First-principles data

GFN1-xTB (tight binding) run on SiGe (Iba2), Sn substituting for Ge, 1 in 16 finished: DOS within ~0.4 eV of EF = 0.169 states/eV per atom
DFT (PBEsol) run on intermetallic Ag3La (Fm-3m) (remark: doubtful) finished: DOS within ~0.4 eV of EF = 0.545 states/eV per atom
LAK run on AlIn3N2As2 (P3m1) finished: DOS within ~0.4 eV of EF = 0.169 states/eV per atom
DFT (LDA) run on HfTa3Se8 (Pmmm) finished: DOS within ~0.4 eV of EF = 0.480 states/eV per atom
DFT (r2SCAN) run on tungsten molybdenum chromium nitride (W2MoCrN4) (P-3m1), neutral V_{W}, 32-atom simulation cell finished: DOS within ~0.4 eV of EF = 0.294 states/eV per atom, DOS spin polarization near EF = -4.38 %
DFT (r2SCAN) run on Ti3CN2 (P-3m1), Hf_{Ti} (next to 6 N), on 1 of 12 sublattice sites finished: DOS within ~0.4 eV of EF = 0.356 states/eV per atom
DFT (PBEsol) run on titanium indium nitride (Ti2InN3) (P-3m1), S_{N} (next to 3 In and 3 Ti), on 1 of 12 sublattice sites finished: DOS within ~0.4 eV of EF = 0.288 states/eV per atom
DFT (PBE) run on intermetallic Ag3PdZn4 (R-3m) finished: DOS within ~0.4 eV of EF = 0.266 states/eV per atom